| formula | symmetry | system | method | remark | D(E) averaged from about 0.2 eV below to about 0.2 eV above E$_F$ [states/eV per atom] |
|---|---|---|---|---|---|
| Sc2Zr3Ni2 | C2/m | - | r2SCAN | - | 1.003 |
| Zr2ZnAl | - | (100) film, about 11 Å thick ({110} on the underlying tetragonal axes), with Tl for the outermost Al | HSE12s | - | 0.709 |
| Zr4ZnSb | P4/mcc | (101) surface, 4.3 Å film | SG4 | - | 1.204 |
| Sn$_2$In$_2$Sr$_3$ | #71 | - | r2SCAN | - | 0.280 |
| Nb3Ru | Cmcm | (110) surface, 10.4 Å film | PBEsol | - | 0.906 |
| L21-AlNi$_2$Ti | - | (110) face, 4.1 Å thick film | r2SCAN+rVV10 | - | 1.019 |
| PdPtZr$_6$ | #139 | (100) face, 11.7 Å thick film | HSE06 | - | 0.751 |
| Sc$_5$YP$_6$ | #12 | (010) face, 5.6 Å thick film | N12 | - | 0.500 |
| Mg3Y3Zn2Al | P-62m | (10-10) surface, 19.7 Å film | HSE06 | - | 0.572 |
| AlNb$_4$GeC$_2$ | #187 | (11$\bar{2}$0) face, 6.3 Å thick film | HSE06 | doubtful | 0.314 |
| Ir$_2$LaMg$_4$ | #136 | (100) face, 8.4 Å thick film | vdW-DF | - | 0.324 |
| CuInSn | P4/nmm | (100) surface, 11.2 Å film | r2SCAN+D3(BJ) | doubtful | 0.423 |